| Compound | Space group | System | Functional | Remark | Binding energy (positive for attraction) [eV] |
|---|---|---|---|---|---|
| Cu (copper) | Fm-3m, No. 225 | Mn-S complex formed by replacing two Cu atoms with one Mn and one S, cell with 108 lattice sites, actual separation 3.60 Å, nominal site separation 3.57 Å, 4 mutual host neighbours | DFT (r2SCAN) | this method missed its lab check on indium's pairs in Cu and Ag | -0.049 |
| Mo (molybdenum) | Im-3m, No. 229 | Ru_Mo-N_i pair, 108-site cell, d_pair = 2.17 Å, 4 host neighbors in common, CN(N–Mo) = 5 | DFT (r2SCAN) | not checked against measurements; the interaction reaches far, so further shells and periodic images may matter | -0.105 |
| NiAl (nickel monoaluminide) | Pm-3m, No. 221 | H-O pair, with H interstitial and O substituting off-center for Ni,, CsCl structure type, 108 lattice sites, pair separation 2.43 Å, no common host nearest neighbours, H with 1 Ni nearest neighbours, O with 4 Al and 1 Ni | PBEsol on rescaled r2SCAN geometries | not checked against measurements; the lone H has another site of nearly the same energy; may include binding to the vacancy beside O | 0.358 |
| Ru (ruthenium metal) | P63/mmc, No. 194 | Ti-P complex formed by replacing two Ru atoms with one Ti and one P, cell with 96 lattice sites, actual separation 4.06 Å, nominal site separation 4.27 Å, 3 mutual host neighbours | RPBE on rescaled r2SCAN geometries | the same calculation in r2SCAN missed its lab check on indium's pairs in Cu and Ag; the interaction reaches far, so further shells and periodic images may matter | -0.206 |
| Ir (iridium) | Fm-3m, No. 225 | Cu_Ir-N_i pair, 108-site supercell, pair distance 1.83 Å, no shared host neighbors, N coordinated to 3 Ir | PBEsol on rescaled r2SCAN geometries | not checked against measurements | 0.281 |